| crystal | space group | method | remark | electron band mass [m_e] |
|---|---|---|---|---|
| BaCaTi2O6 | P4mm | DFT-r2SCAN | doubtful | 0.65 |